DFT results

crystal	space group	theory	remark	enthalpy of mixing ΔH_mix from the P-1 end members Mg2ZnCoF8 and Mg2ZnNiF8 [meV per atom]
Mg4Zn2CoNiF16	P-1	TPSS	doubtful: it includes the strain energy of another functional's geometry	0.109